First-principles data

PBEsol ΔSCF on r2SCAN+rVV10 geometries run on clean (110)-oriented NiAl surface, surface Ni atom (bonded to 6 Al and 4 Ni, and to P of the adsorbate; level with the adsorbate-free surface's top heavy atom) beside intact adsorbed PH3, surface coverage 1.08 nm⁻² (remark: its lab check passed, but had no case like this) finished: binding energy Eb of the nickel 2p3/2 level with respect to the Fermi energy after calibration to one experimental line = 853.18 eV, Ni 2p3/2 binding energy shift relative to the substrate peak = 0.31 eV